Ga4Fe4SiGe in C2/m; PBEsol+DMFT (remark: not the ground state; doubtful: the result may owe much to the strain of another method's geometry); largest lasting moment of a d shell in the paramagnet: 0.993 μB; largest instantaneous moment of a d shell: 1.930 μB; mass enhancement of the quasiparticles: 2.260
orthorhombic VInO4, +0.75% shear strain between [010] and [001]; PBEsol+DMFT; largest lasting moment of a d shell in the paramagnet: 0.050 μB; largest instantaneous moment of a d shell: 1.476 μB
Rh2NiScB2 in Cccm; PBEsol+DMFT; largest lasting moment of a d shell in the paramagnet: 0.041 μB; largest instantaneous moment of a d shell: 1.238 μB; mass enhancement of the quasiparticles: 1.099
NiPtIrTa in I-4m2; PBEsol+DMFT; largest lasting moment of a d shell in the paramagnet: 0.176 μB; largest instantaneous moment of a d shell: 1.038 μB; mass enhancement of the quasiparticles: 1.298
TaVMn4Ga2 in I4/mmm; PBEsol+DMFT; largest lasting moment of a d shell in the paramagnet: 1.504 μB; largest instantaneous moment of a d shell: 2.444 μB; mass enhancement of the quasiparticles: 3.146
Nb2TaN3 in P4/mmm; PBEsol+DMFT; largest lasting moment of a d shell in the paramagnet: 0.147 μB; largest instantaneous moment of a d shell: 1.615 μB; mass enhancement of the quasiparticles: 1.073
WNb2 in P-3m1; PBEsol+DMFT; largest lasting moment of a d shell in the paramagnet: 0.093 μB; largest instantaneous moment of a d shell: 1.722 μB; mass enhancement of the quasiparticles: 1.075
SnCoMg2 in P63/mmc; PBEsol+DMFT; largest lasting moment of a d shell in the paramagnet: 0.202 μB; largest instantaneous moment of a d shell: 1.323 μB; mass enhancement of the quasiparticles: 1.373
InAl2Fe2Mn in I4/mmm; PBEsol+DMFT; largest lasting moment of a d shell in the paramagnet: 2.838 μB; largest instantaneous moment of a d shell: 3.162 μB
MoSTe in R3m, -1% biaxial strain in the (0001) plane; PBEsol+DMFT; largest lasting moment of a d shell in the paramagnet: 0.075 μB; largest instantaneous moment of a d shell: 1.760 μB
AgNi5 in Cmmm; PBEsol+DMFT; largest lasting moment of a d shell in the paramagnet: 0.396 μB; largest instantaneous moment of a d shell: 1.030 μB; mass enhancement of the quasiparticles: 2.498
CoTiGe in P63/mmc, on the lattice of MnCoGe; PBEsol+DMFT; largest lasting moment of a d shell in the paramagnet: 0.206 μB; largest instantaneous moment of a d shell: 1.607 μB; mass enhancement of the quasiparticles: 1.359